## AlCrO6Pd in P4_2nm
r²SCAN results
hole mass (in the ab plane): 0.69 m_e
hole mass (along c): 27 m_e

## Cl6MgRb4 in R-3c
r²SCAN+rVV10 results
hole mass (in the ab plane): 20 m_e
hole mass (along c): 47 m_e

## SnI2 in C2/m
r²SCAN+rVV10 results
hole mass (along b): 0.51 m_e
hole mass (at 16° from a): 0.80 m_e
hole mass (at 16° from the normal to the ab plane): 0.96 m_e

## O12Pu3Rb2Sr in P-1
r²SCAN results
hole mass (at 12° from [1−10]): 8.5 m_e
hole mass (at 17° from [11−1]): 21 m_e

## InNp2Rb3S6 in C2/m
r²SCAN+rVV10 results
hole mass (along a): 1.4 m_e
hole mass (along b): 1.4 m_e
hole mass (normal to the ab plane): 21 m_e

## Tl3Cd2MnF9 in P-3m1
r²SCAN+U results
hole mass (in the ab plane): 2.3 m_e
hole mass (along c): 4.8 m_e

## CdCs2Np2Se6 in C2/m
r²SCAN+rVV10 results
hole mass (along a): 1.2 m_e
hole mass (along b): 11 m_e
hole mass (normal to the ab plane): 27 m_e

## Cr2O6Zn in C2/m
r²SCAN+U results
hole mass (along b): 1.1 m_e
hole mass (along a): 5.7 m_e

## Cs3NdTm2Se6 in C2/m
r²SCAN+rVV10 results
hole mass (along a): 0.56 m_e
hole mass (along b): 0.56 m_e
hole mass (normal to the ab plane): 4.0 m_e

## C14H14B2N2NiO8S4 in P-1
r²SCAN+rVV10 results
hole mass (along a): 2.1 m_e

## Cl2Cs2F2Pb in I4/mmm
r²SCAN+rVV10 results
hole mass (in the ab plane): 0.50 m_e

## C24H14N2 in P21
r²SCAN+rVV10 results
hole mass (at 14° from [101]): 11 m_e
hole mass (along b): 12 m_e
hole mass (at 9° from [10−1]): 24 m_e

## SrYAlSe4 in P21/m
r²SCAN+rVV10 results
hole mass (along b): 0.26 m_e
hole mass (at 11° from the normal to the ab plane): 2.4 m_e
hole mass (at 11° from a): 3.1 m_e

## low tridymite (silicon dioxide) in Cc
r²SCAN results
hole mass (at 9° from a): 3.8 m_e
hole mass (at 9° from the normal to the ab plane): 8.7 m_e
hole mass (along b): 9.4 m_e

## Ga2P2Sr in R-3m
r²SCAN results
hole mass (in the ab plane): 0.35 m_e
hole mass (along c): 0.080 m_e

## C7H9NO6S in P-1
r²SCAN+rVV10 results
hole mass (at 3° from a): 0.88 m_e
hole mass (at 4° from b): 4.3 m_e

## AgF5Rh in C2/c
r²SCAN results
hole mass (at 4° from the normal to the bc plane): 0.51 m_e
hole mass (along b): 4.3 m_e
hole mass (at 4° from c): 7.0 m_e

## NaIn(SeO4)2 in C2/m
r²SCAN results
hole mass (along b): 1.7 m_e
hole mass (at 20° from [10−1]): 2.5 m_e
hole mass (at 12° from [101]): 17 m_e

## BaFe2I8 in C2/m
r²SCAN+U+rVV10 results
hole mass (along b): 0.98 m_e
hole mass (at 4° from c): 3.2 m_e
hole mass (at 4° from the normal to the bc plane): 5.8 m_e

## Na2NiS2 in Cmc2_1
r²SCAN results
hole mass (along a): 1.7 m_e
hole mass (along b): 5.4 m_e
hole mass (along c): 5.6 m_e

## CoK3O8Tl3 in R-3m
r²SCAN results
hole mass (in the ab plane): 1.9 m_e
hole mass (along c): 9.9 m_e

## C44H22F4N4 in P-1
r²SCAN+rVV10 results
hole mass (along b): 0.94 m_e
hole mass (at 2° from a): 5.4 m_e

## Ba6P3Sb in P2_1/m
r²SCAN+rVV10 results
hole mass (along b): 0.22 m_e
hole mass (at 17° from the normal to the ab plane): 1.8 m_e
hole mass (at 17° from a): 2.8 m_e

## As4H3O12Rb in P1
r²SCAN results
hole mass (at 4° from a): 7.6 m_e
hole mass (at 16° from b): 42 m_e